Simulation summary

crystal & case & method & remark & S 2p3/2 binding energy (referenced to the vacuum level of the adsorbate-free surface, calibrated to one measured line) [eV] \\
\hline
bare, unpassivated (-111) surface of the monoclinic polymorph of HfO2 & S atom (bonded to 2 C, and to Hf of the surface) of intact adsorbed thiophene, surface coverage 0.76 nm⁻² & r2SCAN ΔSCF on r2SCAN+rVV10 geometries & its lab check passed, but had no case like this & 169.71 \\